First-principles data

| formula | case | functional | remark | oxygen K-edge photoabsorption onset (defined by σ reaching 0.25 Mb) [eV] | E_centroid (O K-edge XAS, 528–548 eV) [eV] | location of the 1st of 3 maxima in the O K-edge absorption cross-section [eV] | absorption peak position E_peak at the O K edge (peak 2 of 3) [eV] | O K-edge absorption peak energy (3rd of 3 peaks) [eV] |
|---|---|---|---|---|---|---|---|---|
| amorphous-phase InGaZnO4 | O atom (neighbours Ga at 1.86 Å (which has 4 O), Zn at 1.95 Å (4 O), In at 2.10 Å (5 O)), quenched, defect-free, sample ID 1, 1 eV broadening applied, energy calibrant: measured ZnO peak | r2SCAN with a full core hole | such values missed their lab check; a learned potential made the glass | 531.65 | 538.67 | 534.5 | 537.6 | 541.3 |